First-principles data

compound & symmetry & case & method & result \\
\hline
cubic LaOF & F$\bar{4}$3m & temperature: 300 & r2SCAN & proportion of κ$_L$ due to wave-like phonon tunnelling at 300 K (Boltzmann equation, r2SCAN) 3 %; four-phonon scattering fraction for heat-carrying modes at 300 K from the Boltzmann transport equation with r2SCAN 6 % \\
LiMgVO4 & Cmcm & - & Boltzmann equation in r2SCAN & proportion of κ$_L$ due to wave-like phonon tunnelling at 300 K (Boltzmann equation, r2SCAN) 6 %; average κ$_L$ (r2SCAN, 300 K) 8.2 W/m·K; κ$_L$,max/κ$_L$,min at 300 K (r2SCAN, BTE) 1.14; lattice thermal conductivity along the least conductive direction at 300 K (BTE, r2SCAN) 7.78 W/m·K; mean relative phonon linewidth at 300 K (BTE, r2SCAN) 3.7 % \\
GaB2P3O12 & C2 & - & Boltzmann equation in r2SCAN & proportion of κ$_L$ due to wave-like phonon tunnelling at 300 K (Boltzmann equation, r2SCAN) 3 %; Tr(κ$_L$)/3 at 300 K from DFT (r2SCAN) and the Boltzmann transport equation 11.49 W/m·K; κ$_{ph}$ anisotropy (most conductive over least conductive direction) at T = 300 K in r2SCAN 1.4; lowest directional κ$_L$ at 300 K (r2SCAN) 9.85 W/m·K; mode-averaged phonon linewidth normalized by frequency at 300 K with the r2SCAN meta-GGA 1.0 % \\
tetragonal BeCu$_2$SiS$_4$ & I$\bar{4}$2m & - & Boltzmann equation in r2SCAN & proportion of κ$_L$ due to wave-like phonon tunnelling at 300 K (Boltzmann equation, r2SCAN) 2 %; average κ$_L$ (r2SCAN, 300 K) 10.1 W/m·K; κ$_L$,max/κ$_L$,min at 300 K (r2SCAN, BTE) 1.14; lattice thermal conductivity along the least conductive direction at 300 K (BTE, r2SCAN) 9.21 W/m·K; mean relative phonon linewidth at 300 K (BTE, r2SCAN) 2.1 % \\